Compound, Space group, Case, Method, Remark, Result, measured
CoSi2, P4/mmm, -, PET-OMat-S (machine-learned potential), -, formation enthalpy -0.34 eV atom⁻¹, CoSi2 (Fm-3m): formation enthalpy -103 kJ/mol
SnGeSi, P-1, -, DFT-PBEsol, -, volume per atom 25.3 Å^3/atom, -
PoCl, C2/m, "+2.25% biaxial strain in the (001) plane, other dimensions held", r2SCAN+D3(BJ), without LO-TO splitting, highest phonon wavenumber at q = 0 (without LO–TO splitting) 257 1/cm, -
HgSc2Se2Te2, #5, -1.5% biaxial strain parallel to (001), DFT (LDA), -, strain energy 1.686 meV per atom; mean in-plane stress σ_∥ (positive = tensile) -0.569 GPa, -
InGa4AlSb6, #156, -, DFT (r2SCAN), doubtful: the gap is so narrow that the bands may be crossed or inverted, theoretical minimum vertical band gap 0.130 eV, -
manganese hexafluorozirconate, #225, in the unit cell of MnTiF6, DFT-PBEsol, without LO-TO splitting, highest phonon wavenumber at q = 0 (without LO–TO splitting) 731 1/cm, -
CrMn2Ga, #225, -1.2% biaxial strain parallel to (001), DFT-PBEsol, doubtful, density of states N(E) averaged over approximately E_F ± 0.2 eV 0.778 states/eV per atom; average Fermi velocity 2.249 10⁵ m/s; spin polarisation near the Fermi level -72.24 %; highest spin moment of any atom 0.911 μ_B; strain energy 2.926 meV per atom; mean in-plane stress σ_∥ (positive = tensile) -3.457 GPa, -
Rb3NbSe3Te, #160, -, vdW-DF3-opt2, -, average electron effective mass 1.22 m₀, -
Zr2GaC, #194, -, WC, -, volume per atom 16.6 Å^3/atom, -
CaAu2Ge2, #139, -, DFT (r2SCAN), doubtful, softest optical mode frequency at q = 0 (negative if unstable) 13.20 1/cm, -
Al2PBi, #122, -, DFT-PBEsol, -, polycrystalline shear modulus in the Voigt-Reuss-Hill approximation 32.63 GPa; E_VRH 83.29 GPa; C11 92.08 GPa; C12 45.73 GPa; C13 48.39 GPa, -
zinc telluride, #181, shear strain of +2.25% between the [0001] and [1-100] directions, bond-order (force field), doubtful: it relaxed to a cell whose proportions differ from the given one's by over 8%, softest optical mode frequency at q = 0 (negative if unstable) 35.20 1/cm, -
Cd4HgSSe4, #160, +1.6% biaxial strain parallel to (0001), Stillinger-Weber (force field), -, softest optical mode frequency at q = 0 (negative if unstable) 36.67 1/cm, -
YScCu2O2Te2, P4mm, -, TASK, -, theoretical VBM–CBM gap 1.02 eV, -
Ti3Al5, #47, -, DFT-PBEsol, -, density of states N(E) averaged over approximately E_F ± 0.2 eV 0.596 states/eV per atom, -
V2PdGa, #123, -, r2SCAN+SOC, -, formation enthalpy -0.30 eV atom⁻¹, -